PET-OMat-S (machine-learned potential) predicts that LiGeNO in R3m has a c44 of 41.58 GPa, a VRH Poisson's ratio of 0.218, an isotropic aggregate VP of 6.710 km/s, a polycrystalline transverse sound velocity of 4.028 km/s and a Debye temperature derived from elastic moduli of 596.1 K.

PBEsol gives BaTaNbO6 in Cm (remark: without LO-TO splitting) a highest-frequency Γ mode without LO–TO splitting of 835 cm^-1.

CHGNet 0.3.0 (machine-learned potential) predicts that TaAu5 in C2/m (+1.5% isotropic strain within the (001) plane) (remark: doubtful: it relaxed to a cell whose proportions differ from the given one's by over 8%) has an energy difference ΔE with respect to the unstrained lattice of 1.831 meV atom⁻¹ and a mean in-plane stress (negative in compression) of 0.938 GPa.

PBEsol gives Sr4Te3 in R-3m (remark: without LO-TO splitting) a highest-frequency Γ mode without LO–TO splitting of 149 cm^-1.

DD-r2SCANH predicts that Ti4PdPt3Ge4 in P-43m has a theoretical lowest direct bandgap of 1.321 eV.

PET-MAD-S 1.6 (machine-learned potential) predicts that Cu2ZnSnSe3Te in Cm (+1.2% isotropic strain within the (001) plane) (remark: without LO-TO splitting) has a highest-frequency Γ mode without LO–TO splitting of 207 cm^-1.

vdW-DF-C09 gives CaCu2Se2 in P-3m1 an average electron effective mass of 0.12 m_e.

HSE06 predicts that TiRuAl6 in P4/mmm (remark: without LO-TO splitting) has a highest-frequency Γ mode without LO–TO splitting of 387 cm^-1.

r2SCAN+rVV10 predicts that Mg2Zn3SeTe4 in R3m (remark: doubtful: it includes the strain energy of another functional's geometry) has a heat of formation of -0.80 eV atom⁻¹.

PBEsol predicts that Rb2OsO2F4 in C2/m (+2.25% shear strain between [010] and [100]) (remark: without LO-TO splitting) has a highest-frequency Γ mode without LO–TO splitting of 934 cm^-1.

r2SCAN predicts that Rh3NiGa2 in P-3m1 (remark: without LO-TO splitting) has a highest-frequency Γ mode without LO–TO splitting of 244 cm^-1.

rSCAN predicts that CaZrCo2 in P4/mmm (in the unit cell of CaZrIr2) has a magnetization M of 0.31 Bohr magnetons per atom.